Calculated properties

With r²SCAN, we obtain for Hf on W's site in WO3 (P21/c) (remark: this charge state isn't settled) a local magnetic moment on the Hf atom in charge state +1, within its PAW sphere of -0.02 μB.